Computed values

initially bare Nb(110), after adsorbing 9.8 S per nm², 0.92 nm² cell / r²SCAN+rVV10 (remark: a rebuilt layer, which a real surface needn't reach; from a provisional projection) / bond-averaged S-Nb ICOHP for added S atoms with Nb coordination number 4: -2.71 eV / mean BO(S–Nb) by ICOBI, added S bonded to 4 Nb: 0.48